Computed values

compound	case	theory	remark	result
AlI3 adsorbed on Al/Ni-terminated NiAl(110) precovered with 3.7 (Cp) per nm²	1.64 nm² cell	rev-vdW-DF2	an adsorbed state may be short-lived; it may split as it lands	longest Al-I bond length within the adsorbate 2.64 Å
unpassivated Ge(100) reconstructed into asymmetric dimers with p(2×2) periodicity	band of the symmetric C-H stretch of CH2 bonded to C and N (the lower in wavenumber of 2 such; one mode per cell) at the reacting site after the step Hf(NEtMe)4 → Hf(NEtMe)3* + NEtMe*, 1.3 nm² cell	rev-vdW-DF2	the product may have lower forms	mean length of the stretching bonds 1.113 Å